Simulation summary

Calculations on the reaction C2H4* → 2 CH2* on Al-terminated γ-TiAl(110) with r²SCAN+rVV10//rev-vdW-DF2 (remark: the same calculation in rev-vdW-DF2 missed its lab check; the slab's lower magnetic state isn't used) yield an activation barrier from the adsorbed reactant of 0.98 eV and an energy of the transition state relative to the gas-phase reactant of 0.56 eV. Calculations on an H atom (of a hydroxyl; nearest O at 0.979 and 1.94 Å; its O has Ga at 1.83 Å (which has 4 O), Zn at 2.19 Å (3 O)) at interstitial H (charge -1; as a hydroxyl; nearest metals Ga at 2.3 Å, Zn at 2.5 Å, Ga at 2.8 Å, Zn at 2.8 Å and Ga at 2.9 Å) in amorphous indium gallium zinc oxide with an atomic ratio of In:Ga:Zn = 1:3:2 with LAK on r²SCAN geometries (remark: such values missed their lab check, which had only other elements; a learned potential made the glass; metals trap two of the electrons, and in HSE06 such forms are almost never as stable as charge +1) yield a quadrupole coupling C_Q of ²H of 0.249 MHz and a field-gradient asymmetry η of 0.04.